Ba2ScAgO4 (space group P4/mmm) was studied in DFT (PBEsol), where its electron effective mass equals 1.63 m_e.

Within AM05, GeMg4O8Si (space group #82) is found to have an electron effective mass of 0.39 m_e.

HfMgO6Sc2 (space group #148) was studied in DFT (r2SCAN) (remark: doubtful), where its electron effective mass equals 3.00 m_e.

Within DFT (PBEsol), Al2MnS2Se2 (space group #1) is found to have an electron effective mass of 1.15 m_e.